Simulation summary

LaBiO2Te (I4mm) was studied in r²SCAN+SOC (remark: The undoped crystal's own electrons and holes change the coefficient by 10 μV/K or more up to 10¹⁸ per cm³ at 600 K and up to 10¹⁹ at 900 K, and the second set's often at heavier doping and lower temperature too. Those values hang on the gap, and on giving electrons and holes the same relaxation time. r2SCAN usually makes a gap too narrow. HSE06 gives these bands a gap of 1.01 eV), where its undoped thermopower S at 600 K with relaxation time inversely proportional to the DOS equals -609 uV/K and its undoped thermopower S at 900 K with relaxation time inversely proportional to the DOS equals -388 uV/K. InSb2S4Cl (C2/m) was studied in r²SCAN+SOC, where its undoped thermopower S at 900 K with relaxation time inversely proportional to the DOS equals -907 uV/K. Ca4Bi2Te (I-42d) was studied in r²SCAN+SOC (remark: The undoped crystal's own electrons and holes change the coefficient by 10 μV/K or more up to 10¹⁸ per cm³ at 900 K, and the second set's often at heavier doping and lower temperature too. Those values hang on the gap, and on giving electrons and holes the same relaxation time. r2SCAN usually makes a gap too narrow. HSE06 gives these bands a gap of 1.19 eV), where its undoped thermopower S at 600 K with relaxation time inversely proportional to the DOS equals 770 uV/K and its undoped thermopower S at 900 K with relaxation time inversely proportional to the DOS equals 503 uV/K. Within r²SCAN+SOC, YAg2SbS4 (P2/m) (remark: The undoped crystal's own electrons and holes change the coefficient by 10 μV/K or more up to 10¹⁸ per cm³ at 600 K and up to 10¹⁹ at 900 K, and the second set's often at heavier doping and lower temperature too. Those values hang on the gap, and on giving electrons and holes the same relaxation time. r2SCAN usually makes a gap too narrow. HSE06 gives these bands a gap of 0.79 eV) is found to have an undoped thermopower S at 300 K with relaxation time inversely proportional to the DOS of 139 uV/K, an undoped thermopower S at 600 K with relaxation time inversely proportional to the DOS of 28 uV/K and an undoped thermopower S at 900 K with relaxation time inversely proportional to the DOS of -29 uV/K. ZnInAsTe (R3m) was studied in HSE06+SOC, where its undoped thermopower S at 600 K with relaxation time inversely proportional to the DOS equals -671 uV/K and its undoped thermopower S at 900 K with relaxation time inversely proportional to the DOS equals -442 uV/K. changchengite (BiIrS) was studied in r²SCAN+SOC (remark: The undoped crystal's own electrons and holes change the coefficient by 10 μV/K or more up to 10¹⁹ per cm³ at 900 K, and the second set's often at heavier doping and lower temperature too. Those values hang on the gap, and on giving electrons and holes the same relaxation time. r2SCAN usually makes a gap too narrow. HSE06 gives these bands a gap of 1.20 eV), where its undoped thermopower S at 600 K with relaxation time inversely proportional to the DOS equals 168 uV/K and its undoped thermopower S at 900 K with relaxation time inversely proportional to the DOS equals 155 uV/K. Within r²SCAN+SOC, BaAu2SnS4 (I222) (remark: The undoped crystal's own electrons and holes change the coefficient by 10 μV/K or more up to 10¹⁸ per cm³ at 900 K, and the second set's often at heavier doping and lower temperature too. Those values hang on the gap, and on giving electrons and holes the same relaxation time. r2SCAN usually makes a gap too narrow. HSE06 gives these bands a gap of 1.46 eV) is found to have an undoped thermopower S at 600 K with relaxation time inversely proportional to the DOS of -428 uV/K and an undoped thermopower S at 900 K with relaxation time inversely proportional to the DOS of -228 uV/K. Within HSE06+SOC, BaTe2 (I4/mcm) is found to have an undoped thermopower S at 600 K with relaxation time inversely proportional to the DOS of 716 uV/K and an undoped thermopower S at 900 K with relaxation time inversely proportional to the DOS of 507 uV/K.